Computed values

We ran r²SCAN+rVV10 on Sr2CoZnO2Se2 in P3m1 (remark: not the ground state) and found that its atomic volume is 20.1 Å3/atom.

When ordered RbMg0.5Zn0.5F3 in Fm-3m is calculated with LDA, the atomic volume is 12.8 Å3/atom.

We ran PBEsol on Ga4TiO8 in C2/m and found that its atomic volume is 11.2 Å3/atom.

We ran PBEsol on AuAg2 in Immm and found that its atomic volume is 16.7 Å3/atom.